DFT results

With HSE06 on r2SCAN geometries, we obtain for CdS (space group F-43m) (in tension along [100], other stresses relaxed) (remark: past the first instability in r2SCAN; on a coarse k-mesh that may miss the band edges) an energy gap E_g at the strain of maximum r2SCAN stress of 0.00 eV.